compound & symmetry & case & theory & remark & result \\
\hline
Os$_2$RbO$_6$ & Fd-3m & (001) plane strained biaxially by -1.5% & MACE-MPA-0 (machine-learned potential) & - & energy relative to the unstrained cell 3.891 meV/atom; mean in-plane stress, positive in tension -2.845 GPa \\
CuAg & P3m1 & (11-20) plane strained biaxially by -2.25% & GGA-PBEsol & doubtful & energy relative to the unstrained cell 7.548 meV/atom \\
CoIrSi$_2$ & P2$_1$ & uniaxially strained by -2.4% along [001] & MACE-MPA-0 (machine-learned potential) & - & energy relative to the unstrained cell 4.733 meV/atom; uniaxial stress, positive in tension -5.323 GPa \\
PbSb2Te4 & R-3m & +1.5% biaxial strain in the (0001) plane & rev-vdW-DF2 & - & energy relative to the unstrained cell 2.867 meV/atom; mean in-plane stress, positive in tension 0.908 GPa \\
WMoZn12 & R-3m & -1.5% biaxial strain in the (0001) plane & MACE-MPA-0 (machine-learned potential) & - & energy relative to the unstrained cell 6.338 meV/atom; mean in-plane stress, positive in tension -4.301 GPa \\
GeSi5C5Sn & Cm & +2.4% shear strain between [100] and [010] & PET-MAD-S 1.6 (machine-learned potential) & - & energy relative to the unstrained cell 2.391 meV/atom; shear stress 2.563 GPa \\
Ti$_2$ZrHfN$_4$ & R3m & (0001) plane strained biaxially by +1% & PET-OMAD-S (machine-learned potential) & - & energy relative to the unstrained cell 2.523 meV/atom; mean in-plane stress, positive in tension 3.841 GPa \\
boron nitride & P-6m2 & (0001) plane strained biaxially by +2% & r2SCAN+rVV10 & - & energy relative to the unstrained cell 23.22 meV/atom; mean in-plane stress, positive in tension 20.73 GPa \\
ordered Mg$_{0.5}$Zn$_{0.5}$O & Pm & +2% (010) biaxial strain, out-of-plane dimension fixed & rigid-ion Morse (force field) & - & energy relative to the unstrained cell 7.937 meV/atom; mean in-plane stress, positive in tension 5.156 GPa \\
PbSi$_5$N$_8$ & R-3m & (0001) plane strained biaxially by -1.5% & SevenNet-l3i5 (machine-learned potential) & - & energy relative to the unstrained cell 7.982 meV/atom; mean in-plane stress, positive in tension -9.091 GPa \\
beta-sodium disulfide & - & uniaxially strained by +0.5% along [0001] & GGA-PBE & - & energy relative to the unstrained cell 0.075 meV/atom; uniaxial stress, positive in tension 0.242 GPa \\
TiNbMo2 & Imm2 & -2.25% biaxial strain in the (001) plane, other dimensions held & SevenNet-0 (machine-learned potential) & - & energy relative to the unstrained cell 24.62 meV/atom; mean in-plane stress, positive in tension -11.13 GPa \\